Simulation summary

- wurtzite-phase Al0.67Sc0.33N (0001) layer between two grounded Ti-terminated TiN (111) contacts, 8 cation planes thick, ordered alloy with zigzag chains of the rarer cation, at -2% biaxial strain, rock-salt TiN strained to fit the film, abrupt single-domain model: PBEsol on r²SCAN+rVV10 geometries (remark: the same calculation in r2SCAN+rVV10 missed its lab check; the electrode is strained by up to 7.5%; includes any change in the interface's bonding) ferroelectric modulation of the electron barrier height (polarisation away from minus towards the electrode) -1.08 eV
- a shorted capacitor of wurtzite AlN (0001) between Cu(110) electrodes, 8 cation planes thick, fcc Cu strained to fit the film, abrupt single-domain model: PBEsol with a finer k-mesh on r²SCAN+rVV10 geometries (remark: the same calculation in r2SCAN+rVV10 missed its lab check; includes any change in the interface's bonding) ferroelectric modulation of the electron barrier height (polarisation away from minus towards the electrode) 1.07 eV
- a shorted capacitor of wurtzite AlN (0001) between N-ended VN(111) electrodes, 8 cation planes thick, rock-salt VN strained to fit the film, abrupt single-domain model: RPBE on r²SCAN+rVV10 geometries (remark: the same calculation in r2SCAN+rVV10 missed its lab check; the electrode is strained by up to 5.6%; an electrode reconstructed; includes any change in the interface's bonding) ferroelectric modulation of the electron barrier height (polarisation away from minus towards the electrode) -0.48 eV
- a shorted capacitor of wurtzite AlN (0001) between Ta-ended TaC(111) electrodes, 8 cation planes thick, rock-salt TaC strained to fit the film, abrupt single-domain model: RPBE on r²SCAN+rVV10 geometries (remark: the same calculation in r2SCAN+rVV10 missed its lab check; includes any change in the interface's bonding) ferroelectric modulation of the electron barrier height (polarisation away from minus towards the electrode) 0.78 eV
- Al(111)/wz-AlN(0001)/Al(111) heterostructure under short-circuit conditions, 6 cation planes thick, fcc Al strained to fit the film, abrupt single-domain model: PBEsol on r²SCAN+rVV10 geometries (remark: the same calculation in r2SCAN+rVV10 missed its lab check; the film is so thin that its interfaces distort its middle; an electrode reconstructed; includes any change in the interface's bonding) ferroelectric modulation of the electron barrier height (polarisation away from minus towards the electrode) -0.08 eV
- (0001)-oriented wurtzite AlN between short-circuited (110)-oriented TiN electrodes, 8 cation planes thick, rock-salt TiN strained to fit the film, abrupt single-domain model: TASK on r²SCAN+rVV10 geometries (remark: the same calculation in r2SCAN+rVV10 missed its lab check; the electrode is strained by up to 6.0%; includes any change in the interface's bonding) ferroelectric modulation of the electron barrier height (polarisation away from minus towards the electrode) 1.56 eV
- ferroelectric Pca2_1 Hf0.5Zr0.5O2(111) film sandwiched between N-terminated MoN(0001) electrodes under short-circuit conditions, 6 cation planes thick, ordered alloy, NiAs-type MoN strained to fit the film, abrupt single-domain model, polarization counted from cubic fluorite: LDA on r²SCAN+rVV10 geometries (remark: the same calculation in r2SCAN+rVV10 missed its lab check; the electrode is strained by up to 5.4%; an electrode reconstructed; includes any change in the interface's bonding) ferroelectric modulation of the electron barrier height (polarisation away from minus towards the electrode) 0.21 eV
- a shorted capacitor of polar (Pca21) Hf0.5Zr0.5O2 (001) between O-ended IrO2(100) electrodes, 8 cation planes thick, ordered alloy, rutile IrO2 strained to fit the film, abrupt single-domain model, polarization counted from cubic fluorite: RPBE on r²SCAN+rVV10 geometries (remark: the same calculation in r2SCAN+rVV10 missed its lab check; includes any change in the interface's bonding) ferroelectric modulation of the electron barrier height (polarisation away from minus towards the electrode) 1.62 eV
- a shorted capacitor of wurtzite Zn0.67Mg0.33O (0001) between Al(111) electrodes, 8 cation planes thick, ordered alloy with zigzag chains of the rarer cation, fcc Al strained to fit the film, single domain: r²SCAN+rVV10 (remark: this method missed its lab check; an electrode reconstructed; an interface reacted; carriers spilled into the film in r2SCAN+rVV10, so barriers and fields reflect a pinned band edge, not the interface; includes any change in the interface's bonding) ferroelectric modulation of the electron barrier height (polarisation away from minus towards the electrode) 0.01 eV, change in electron Schottky barrier height on polarization reversal, scaled to a thick film (P away from minus toward the electrode) 0.01 eV, effective screening length λ_eff 0.001 Å
- ferroelectric Pca2_1 Hf0.5Zr0.5O2(001) film sandwiched between Mo(110) electrodes under short-circuit conditions, 8 cation planes thick, ordered alloy, bcc Mo strained to fit the film, abrupt single-domain model, polarization counted from cubic fluorite, with 1/2 N added for each outermost cation at its top interface, at the bottom electrode: PBEsol on r²SCAN+rVV10 geometries (remark: the same calculation in r2SCAN+rVV10 missed its lab check; includes any change in the interface's bonding) ferroelectric modulation of the electron barrier height (polarisation away from minus towards the electrode) 0.12 eV
- short-circuited Pt(001)/PbTiO3(001)/Pt(001) capacitor with a tetragonal P4mm film, 17 cation planes thick, ending in PbO, fcc Pt strained to fit the film, abrupt single-domain model, with La in place of all the outermost cations at its top interface, at the top electrode: RPBE on r²SCAN+rVV10 geometries (remark: the same calculation in r2SCAN+rVV10 missed its lab check; carriers spilled into the film in r2SCAN+rVV10, so barriers and fields reflect a pinned band edge, not the interface; a band edge is near the Fermi level in r2SCAN+rVV10, so carriers may spill into the film; includes any change in the interface's bonding) ferroelectric modulation of the electron barrier height (polarisation away from minus towards the electrode) 1.98 eV
- short-circuited SrIrO3/KNbO3/SrIrO3 (001) capacitor with a tetragonal P4mm film and IrO2-terminated electrodes, 17 cation planes thick, ending in KO, cubic perovskite SrIrO3 strained to fit the film, abrupt single-domain model: LDA on r²SCAN+rVV10 geometries (remark: the same calculation in r2SCAN+rVV10 missed its lab check; sensitive to spin; a band edge may be pinned at the Fermi level; includes any change in the interface's bonding) ferroelectric modulation of the electron barrier height (polarisation away from minus towards the electrode) 0.83 eV
- a shorted capacitor of polar (Pca21) Hf0.5Zr0.5O2 (001) between W(110) electrodes, 8 cation planes thick, ordered alloy, bcc W strained to fit the film, abrupt single-domain model, polarization counted from cubic fluorite, with 1 O removed for each outermost cation at its top interface, at the bottom electrode: PBEsol with a finer k-mesh on r²SCAN+rVV10 geometries (remark: the same calculation in r2SCAN+rVV10 missed its lab check; includes any change in the interface's bonding) ferroelectric modulation of the electron barrier height (polarisation away from minus towards the electrode) -0.47 eV
- short-circuited Rh(001)/KNbO3(001)/Rh(001) capacitor with a tetragonal P4mm film, 17 cation planes thick, ending in NbO2, fcc Rh strained to fit the film, abrupt single-domain model: RPBE on r²SCAN+rVV10 geometries (remark: the same calculation in r2SCAN+rVV10 missed its lab check; sensitive to the k-mesh; carriers spilled into the film in r2SCAN+rVV10, so barriers and fields reflect a pinned band edge, not the interface; includes any change in the interface's bonding) ferroelectric modulation of the electron barrier height (polarisation away from minus towards the electrode) 0.58 eV
- short-circuited Cr(001)/BaTiO3(001)/Cr(001) capacitor with a tetragonal P4mm film, 17 cation planes thick, ending in TiO2, bcc Cr strained to fit the film, abrupt single-domain model: LDA on r²SCAN+rVV10 geometries (remark: the same calculation in r2SCAN+rVV10 missed its lab check; sensitive to spin; carriers spilled into the film in r2SCAN+rVV10, so barriers and fields reflect a pinned band edge, not the interface; includes any change in the interface's bonding) ferroelectric modulation of the electron barrier height (polarisation away from minus towards the electrode) 0.57 eV
- ferroelectric Pca2_1 Hf0.5Zr0.5O2(001) film sandwiched between O-terminated RuO2(100) electrodes under short-circuit conditions, 8 cation planes thick, ordered alloy, rutile RuO2 strained to fit the film, abrupt single-domain model, polarization counted from cubic fluorite: PBEsol with a finer k-mesh on r²SCAN+rVV10 geometries (remark: the same calculation in r2SCAN+rVV10 missed its lab check; sensitive to spin; includes any change in the interface's bonding) ferroelectric modulation of the electron barrier height (polarisation away from minus towards the electrode) 1.45 eV